## beta-gallium oxide, Va_O–Va_O center
DFT (r2SCAN) results
metastable ε(3+/2+) − Ev: 0.49 eV
metastable ε(2+/1+) − Ev: 2.48 eV
metastable ε(1+/0) − Ev: 1.53 eV